compound  case  theory  remark  result
amorphous In-Ga-Zn-O (In:Ga:Zn = 3:1:1)  Zn atom (bonded to 4 O at 1.91 to 2.06 Å), no defects, quench #7  LAK on r²SCAN geometries  such values missed their lab check; a learned potential made the glass  zinc-67 quadrupolar coupling C_Q -19.7 MHz
amorphous indium zinc oxide with an atomic In:Zn ratio of 1:2  Zn atom (bonded to 4 O; to 5 O without the defect; 3.17 Å from the defect) at interstitial H (charge -1; as H on metal; nearest metals Zn at 1.8 Å, In at 1.9 Å, In at 2.3 Å, Zn at 2.8 Å and Zn at 3.2 Å)  LAK on r²SCAN geometries  such values missed their lab check; a learned potential made the glass; usually not the lowest form at this charge; includes a lasting rearrangement of the glass; the sign means little, as η is near 1  zinc-67 quadrupolar coupling C_Q 26.5 MHz
amorphous indium zinc oxide with an atomic In:Zn ratio of 1:5  Zn atom (bonded to 5 O; 2.77 Å from the defect) at interstitial H (charge +1; as a hydroxyl; nearest metals In at 2.5 Å, Zn at 2.5 Å, Zn at 2.6 Å, Zn at 2.8 Å and Zn at 2.8 Å)  LAK on r²SCAN geometries  such values missed their lab check; a learned potential made the glass; includes a lasting rearrangement of the glass  zinc-67 quadrupolar coupling C_Q 8.6 MHz
amorphous In-Ga-Zn-O (In:Ga:Zn = 1:3:6)  Zn atom (bonded to 4 O; 3.33 Å from the defect) at interstitial H (charge +1; as a hydroxyl; nearest metals Zn at 2.5 Å, Ga at 2.7 Å, In at 2.8 Å, Zn at 3.0 Å and Zn at 3.1 Å)  LAK on r²SCAN geometries  such values missed their lab check; a learned potential made the glass  zinc-67 quadrupolar coupling C_Q 26.4 MHz
amorphous In-Ga-Zn-O (In:Ga:Zn = 1:1:2)  Zn atom (bonded to 4 O; 2.95 Å from the defect) at an O vacancy with one H 2.4 Å away (charge -1; as H on metal; the missing O was bonded to 1 In, 1 Ga and 2 Zn; the metals nearest to the vacant site are Zn at 1.5 Å, Zn at 1.6 Å, In at 2.0 Å, Ga at 3.0 Å and Ga at 3.6 Å)  r²SCAN  such values missed their lab check; a learned potential made the glass; it may ionize in a larger cell; metals trap two of the electrons, and in HSE06 such forms are almost never as stable as charge +1; includes a lasting rearrangement of the glass  zinc-67 quadrupolar coupling C_Q 22.5 MHz; quadrupolar asymmetry 0.38
amorphous gallium zinc oxide with an atomic Ga:Zn ratio of 2:1  Zn atom (bonded to 4 O at 1.89 to 1.99 Å), no defects, quench #6  LAK on r²SCAN geometries  such values missed their lab check; a learned potential made the glass  zinc-67 quadrupolar coupling C_Q 17.6 MHz
amorphous In-Ga-Zn-O (In:Ga:Zn = 1:1:4)  Zn atom (bonded to 5 O; 3.60 Å from the defect) at interstitial H (charge -1; as H on metal; nearest metals Zn at 1.6 Å, Ga at 2.2 Å, Ga at 2.6 Å, Ga at 3.0 Å and Zn at 3.1 Å)  LAK on r²SCAN geometries  such values missed their lab check; a learned potential made the glass; usually not the lowest form at this charge; includes a lasting rearrangement of the glass  zinc-67 quadrupolar coupling C_Q 18.2 MHz
amorphous indium zinc oxide with an atomic In:Zn ratio of 1:3  Zn atom (bonded to 4 O at 1.87 to 2.07 Å), no defects, quench #7  r²SCAN with semicore states  such values missed their lab check; a learned potential made the glass  zinc-67 quadrupolar coupling C_Q -23.3 MHz